DFT results

revPBE gives the La-Mn-Ni compound LaMn₂Ni₃ (P6/mmm, No. 191) a DOS within ~0.2 eV of EF of 0.763 states/eV per atom, a spin polarization near the Fermi level of -17.65 % and a largest local spin magnetic moment μ_spin of 3.069 μB.
PW91 gives the magnesium nickel phosphide Mg₂Ni₃P (R3̄m, No. 166) (under uniaxial strain of +1.5% in the [0001] direction, other dimensions fixed) a DOS within ~0.2 eV of EF of 0.522 states/eV per atom.
PBE predicts that Sb₂TiAlO₆ (Pmm2, No. 25) (external pressure of 7.5 GPa) has a DOS within ~0.2 eV of EF of 0.270 states/eV per atom, a spin polarization near the Fermi level of 33.45 % and a largest local spin magnetic moment μ_spin of 0.287 μB.
RPBE gives Co2VSi (Fm-3m) a DOS within ~0.2 eV of EF of 0.797 states/eV per atom, an average vF of 2.085 10⁵ m/s, a spin polarization near the Fermi level of 74.92 % and a largest local spin magnetic moment μ_spin of 1.071 μB.
PBE+D3(BJ) gives the iron iodide FeI₂ (P4/mmm, No. 123) (lattice parameters set to CuI₂ values) (remark: doubtful) a DOS within ~0.2 eV of EF of 1.521 states/eV per atom and an average vF of 2.116 10⁵ m/s.
PBEsol predicts that L10 ZnNi (P4/mmm, No. 123) has a DOS within ~0.2 eV of EF of 0.316 states/eV per atom.
PBE gives TaSiC₂ (R3m, No. 160) a DOS within ~0.2 eV of EF of 0.391 states/eV per atom and an average vF of 3.636 10⁵ m/s.
LAK predicts that the indium aluminum oxide InAlO₃ (Pm3̄m, No. 221) has a DOS within ~0.2 eV of EF of 0.142 states/eV per atom.
revPBE gives the cobalt nickel platinum silicide Co₂Ni₂PtSi₃ (Pm, No. 6) (lattice parameters set to Co₂Ni₂GeSi₃ values) a DOS within ~0.2 eV of EF of 0.827 states/eV per atom, a spin polarization near the Fermi level of -9.47 % and a largest local spin magnetic moment μ_spin of 0.505 μB.
PW91 predicts that the vanadium tungsten nitride VWN₂ (R3̄m, No. 166) (remark: doubtful) has a DOS within ~0.2 eV of EF of 0.812 states/eV per atom and an average vF of 4.303 10⁵ m/s.
PW91 predicts that Ba2N (R-3m) (at 1 GPa) has a DOS within ~0.2 eV of EF of 0.649 states/eV per atom and an average vF of 2.787 10⁵ m/s.
RPBE predicts that the silver germanide Ag₅Ge₂ (R3̄m, No. 166) (under biaxial strain of -0.5% in the (101̄0) plane) has a DOS within ~0.2 eV of EF of 0.312 states/eV per atom.
PBE gives HfVO4 (Cmmm) a DOS within ~0.2 eV of EF of 0.542 states/eV per atom, a spin polarization near the Fermi level of 100 % and a largest local spin magnetic moment μ_spin of 1.003 μB.
PBE gives A15 AuNb₃ a DOS within ~0.2 eV of EF of 1.459 states/eV per atom.
PBE predicts that Ni₃CoGeSi₃ (Pm, No. 6) has a DOS within ~0.2 eV of EF of 0.291 states/eV per atom.
PBEsol predicts that Hg₃SeTe₂ (P3̄m1, No. 164) (remark: doubtful) has a DOS within ~0.2 eV of EF of 0.496 states/eV per atom.
PW91 gives the tantalum manganese boride TaMnB₂ (Amm2, No. 38) a DOS within ~0.2 eV of EF of 0.563 states/eV per atom and an average vF of 3.040 10⁵ m/s.
PBE gives Ag a DOS within ~0.2 eV of EF of 0.274 states/eV per atom, an average vF of 13.96 10⁵ m/s, a Hill-averaged shear modulus GH of 27.51 GPa, an aggregate Young's modulus Y (VRH) of 74.98 GPa, an elastic modulus C11 of 110.8 GPa and an elastic modulus C12 of 81.06 GPa. Experimentally, it has a shear modulus of 30.3 GPa (293 K, isotropic aggregate), a Young's modulus of 75.8 GPa (fcc, average), a C11 of 124 GPa (A1, single crystal, 298 K, adiabatic) and a C12 of 90.7 GPa (single crystal).
PBEsol gives the indium gallium telluride InGaTe₃ (R32, No. 155) (remark: doubtful) a DOS within ~0.2 eV of EF of 0.087 states/eV per atom.
revTPSS predicts that ZrWSiGe (Pmm2, No. 25) (lattice parameters set to WTiSiGe values) has a DOS within ~0.2 eV of EF of 0.375 states/eV per atom.
r2SCAN predicts that the platinum cobalt silicide PtCo₂Si₃ (P4/mmm, No. 123) has a DOS within ~0.2 eV of EF of 0.335 states/eV per atom, a spin polarization near the Fermi level of -31.93 % and a largest local spin magnetic moment μ_spin of 0.788 μB.
PBE predicts that W4Mo3 (Fmm2) (-0.5% biaxial strain in the (001) plane) has a DOS within ~0.2 eV of EF of 0.533 states/eV per atom.
RPBE predicts that α-MoB2 (P6/mmm) has a DOS within ~0.2 eV of EF of 0.489 states/eV per atom and an average vF of 6.491 10⁵ m/s.
revTPSS gives the lead cobalt tungsten sulfide Pb₂CoWS₆ (Fm3̄m, No. 225) (external pressure of 8 GPa) (remark: doubtful) a DOS within ~0.2 eV of EF of 0.453 states/eV per atom and a spin polarization near the Fermi level of 35.82 %.
PBE gives the hafnium titanium vanadium nitride HfTi₂V₂N₅ (R3m, No. 160) a DOS within ~0.2 eV of EF of 0.594 states/eV per atom.
MS2 predicts that the Ti-Co-Ni-Al compound TiCoNi₂Al₂ (Amm2, No. 38) (external pressure of 12 GPa) has a DOS within ~0.2 eV of EF of 0.580 states/eV per atom.
r2SCAN+rVV10 gives the Mg-Cd compound MgCd (Pm3̄m, No. 221) a DOS within ~0.2 eV of EF of 0.307 states/eV per atom.
PBE+D3 predicts that the Ba-Mg-Bi compound Ba₃Mg₂Bi₃ (P4̄m2, No. 115) (external pressure of 4.5 GPa) (remark: doubtful: the average over energy may be far from the value at the Fermi level itself, and can even change the other way) has a DOS within ~0.2 eV of EF of 0.347 states/eV per atom.
TPSS gives MnCoS2 (R-3m) (+2% uniaxial strain along [0001]) a DOS within ~0.2 eV of EF of 0.574 states/eV per atom, an average vF of 4.102 10⁵ m/s, a spin polarization near the Fermi level of -7.10 % and a largest local spin magnetic moment μ_spin of 3.958 μB.
SCAN predicts that the W-Ni-Pt compound W₂NiPt (Pmm2, No. 25) has a DOS within ~0.2 eV of EF of 0.649 states/eV per atom and an average vF of 3.934 10⁵ m/s.
AM05 gives Sb4Bi3Cl3 (C2/m) a DOS within ~0.2 eV of EF of 0.436 states/eV per atom.
PBEsol gives Sn₂TaS₃Se₃ (P3m1, No. 156) (external pressure of 1.5 GPa) a DOS within ~0.2 eV of EF of 0.233 states/eV per atom.